With hybrid DFT (HSE06), we obtain for In2GeSTe2 (space group P3m1) a formation energy of -0.24 eV per atom.